Calculated properties

Within PBEsol, the Mg–vacancy pair moving on the Ag sublattice in Ag (path: the lowest for long-range travel) is found to have an activation energy for migration of 0.68 eV. Interstitial Si in 3C-SiC in F-43m (3C polytype, charge 0, C2v symmetry, local vibrational mode: the highest of 4, mainly a stretch of C-Si) was studied in r2SCAN (remark: may lie within the host's longitudinal optical band), where its kinetic energy fraction of the mode localized on a C neighbor at 1.77 Å from the defect Si equals 0.34, its kinetic energy fraction of the mode localized on a C atom near the defect equals 0.33, its KE(defect Si)/KE(mode) equals 0.11 and its fraction of the mode's kinetic energy on one Si atom 2.11 Å from the defect Si atom equals 0.11. Within r2SCAN with semicore states, an O atom (bonded to 2 In and 2 Zn at 1.97 to 2.25 Å) in a-In-Zn-O (cation ratio In:Zn = 1:2) (pristine, quenched model 5) (remark: such values missed their lab check; a learned potential made the glass) is found to have a ¹⁷O NMR quadrupolar coupling parameter C_Q of 1.74 MHz. Intact adsorbed ZrCp(NMe2)3 on clean C54-TiSi₂(001) slab (coverage = 0.64/nm2) was studied in r2SCAN on r2SCAN+rVV10 geometries (remark: the thin slab distorts; the surface is metastable, as it has a lower form; at best metastable, as a reacted form is lower), where its adsorbate-modified work function equals 2.97 eV.